According to r2SCAN+rVV10, a surface Ti atom (bonded to 8 Si, and to Br of the adsorbate; level with the adsorbate-free surface's top heavy atom) beside intact adsorbed HBr on bare (001) surface of C54-TiSi2 (coverage = 0.64/nm2) (remark: the thin slab distorts; the surface is metastable, as it has a lower form; at best metastable, as a reacted form is lower) has a Ti-Si bond length (min) of 2.55 Å, a max. Ti-Si bond distance of 2.88 Å and a length of the Ti-Br bond to the adsorbed species of 2.76 Å.